## In3P2As [Imm2]
r²SCAN+D3(BJ) results
remark: doubtful: it includes the strain energy of another functional's geometry
formation energy: -0.37 eV/atom

## ordered In0.5Al1.5O3 [Cm]
r²SCAN results
calculated band gap: 4.06 eV

## MnFeNi2 [I-4m2], +0.75% uniaxial strain along [100]
MEAM (force field) results
remark: not the ground state
energy relative to the unstrained cell: 0.211 meV/atom
uniaxial stress, positive in tension: 0.775 GPa

## PdNiSi [P-62m]
LDA results
calculated band gap: 0.00 eV